First-principles data

formula, symmetry, case, functional, remark, surface energy [J m-2]
magnesium zinc selenide MgZnSe2, "P3m1, no. 156", (01-12) face, DFT-r2SCAN, -, 0.32
magnesium niobium nitride Mg2NbN3, "C2/m, no. 12", (131) face, DFT-r2SCAN, -, 1.18
(10-11) Ba2Sr2MnFeTaWO12 surface, "R3, no. 146", -, DFT-r2SCAN, may be polar, 1.10
(01-15) Ba4Ni2ScRuO12 surface, "R3m, no. 160", -, r2SCAN+U, may be polar, 1.06
(12-32) intermetallic ScNbMn4 surface, "R3m, no. 160", -, r2SCAN+rVV10, -, 2.18
K8CaSc6GeS16, P2/m, (20-1) surface, DFT-r2SCAN, may be polar, 0.40
Ni5P4 (pentanickel tetraphosphide), "P3m1, no. 156", "(20-21) face, non-spin-polarized", DFT-r2SCAN, -, 0.88
ThSiO4, I41/amd, (100) surface, DFT-r2SCAN, -, 0.91
Tl4In2Se5, Pna21, (110) surface, r2SCAN+rVV10, -, 0.38
hafnium titanium nitride HfTi4N, "C2/c, no. 15", (21-1) face, DFT-r2SCAN, -, 2.31
sodium cadmium indium sulfide NaCd2InS4, "R32, no. 155", (01-12) face, r2SCAN+rVV10, perhaps lowered by a distortion, 0.20
MgTiNi2, Fm-3m, "(331) surface, no spin", DFT-r2SCAN, -, 1.78